Computed values

## C₁₄H₁₀O₂N₂Br₂ [P1̄]
r2SCAN+rVV10 shifted to the HSE06 gap results
Abbe number V_d: 4.6

## C₁₆H₁₀BrFO [P1̄]
r2SCAN+rVV10 shifted to the HSE06 gap results
Abbe number V_d: 6.9

## C10H9ClO2 [P-1]
r2SCAN+rVV10 shifted to the HSE06 gap results
Abbe number V_d: 11

## C₇H₉ClN₄O₂ [P1̄]
r2SCAN+rVV10 shifted to the HSE06 gap results
Abbe number V_d: 7.9

## C₈H₆N₂O₂ [P1̄]
r2SCAN+rVV10 shifted to the HSE06 gap results
Abbe number V_d: 5.0

## K(F₂)₂(HF₂) [C2/m]
r2SCAN shifted to the HSE06 gap results
Abbe number V_d: 25

## CsF₃ [R3̄m]
r2SCAN shifted to the HSE06 gap results
Abbe number V_d: 14

## C₁₅H₁₀ClNO₄S [P1̄]
r2SCAN+rVV10 shifted to the HSE06 gap results
Abbe number V_d: 6.0

## C₁₃H₁₀F₃N₃O₂ [P1̄]
r2SCAN+rVV10 shifted to the HSE06 gap results
Abbe number V_d: 9.3

## C15H12F3N3 [P-1]
r2SCAN+rVV10 shifted to the HSE06 gap results
Abbe number V_d: 10

## C₁₈H₁₆B₂F₈N₄ [P1̄]
r2SCAN+rVV10 shifted to the HSE06 gap results
Abbe number V_d: 5.1

## C13H9NO3 [P-1]
r2SCAN+rVV10 shifted to the HSE06 gap results
Abbe number V_d: 9.3

## KCdBe₂F₈ [C2/m]
r2SCAN shifted to the HSE06 gap results
Abbe number V_d: 7.2

## C₉H₈BrNO₂ [P1̄]
r2SCAN+rVV10 shifted to the HSE06 gap results
Abbe number V_d: 4.7

## C₁₅H₁₇N₃O₃S [P1̄]
r2SCAN+rVV10 shifted to the HSE06 gap results
Abbe number V_d: 4.4

## RbIBr [I4/mmm]
r2SCAN+rVV10 shifted to the HSE06 gap results
Abbe number V_d: 5.3

## V₂OF₄ [C2/c]
r2SCAN+U shifted to the HSE06 gap results
Abbe number V_d: 3.8

## C₁₃H₆F₅N [P1̄]
r2SCAN+rVV10 shifted to the HSE06 gap results
Abbe number V_d: 7.8

## C₆H₅NO₇PbS [P1̄]
r2SCAN+rVV10 shifted to the HSE06 gap results
Abbe number V_d: 7.1

## C₁₂H₈BrF₃N₂O₃ [P1̄]
r2SCAN+rVV10 shifted to the HSE06 gap results
Abbe number V_d: 6.8

## C₁₅H₆BrF₄N [P1̄]
r2SCAN+rVV10 shifted to the HSE06 gap results
Abbe number V_d: 4.5

## CsAuC₂ [P4/mmm]
r2SCAN shifted to the HSE06 gap results
Abbe number V_d: 7.9

## Sr₂AgF₆ [P1̄]
r2SCAN shifted to the HSE06 gap results
Abbe number V_d: 23

## C₂₆H₂₆F₆N₈O₆Si [P1̄]
r2SCAN+rVV10 shifted to the HSE06 gap results
Abbe number V_d: 8.5